DFT results

WC predicts that Lu2Y2S3O4 (Amm2, orthorhombic) (remark: doubtful: it includes the strain energy of another functional's geometry) has a mixing enthalpy with respect to Amm2 Y4S3O4 and Amm2 Lu4S3O4 of -0.903 meV atom⁻¹.